DFT results

* NaAg4Cl5 (space group I4/mmm): DFT (PBEsol) harmonic mean of the directional hole effective masses 0.738 m0, Hill shear modulus 9.52 GPa, E_Hill 26.81 GPa, stiffness matrix element C11 59.81 GPa, stiffness matrix element C12 46.77 GPa
* B2Ga2Al3P7 (space group R3m): PET-OMat-S (machine-learned potential) Hill shear modulus 54.66 GPa, E_Hill 136.8 GPa, stiffness matrix element C11 159.3 GPa, stiffness matrix element C12 51.10 GPa, stiffness matrix element C13 48.68 GPa, stiffness matrix element C33 215.6 GPa
* W3As4 (space group I4/mmm): DFT-LDA density of states N(E) averaged over approximately EF ± 0.2 eV 0.550 states/eV per atom
* BaMgTl2Cl6 (space group R-3), on the lattice of SrMgTl2Cl6: GAM calculated lowest direct band-gap energy E_dir 4.209 eV